Within HSE, As substituting for Si at the Er₃Si₅(0001)/Si(111) interface (1.3×10¹⁴ cm⁻²) (remark: a coarse k-mesh; a lone dopant may differ; an idealized interface; the same calculation in r2SCAN failed its lab check) is found to have a change in electron barrier height upon doping of 0.00 eV.

Within r²SCAN, 4H-SiC(0001) covered by PtSb is found to have an interfacial energy of 0.88 J/m^2.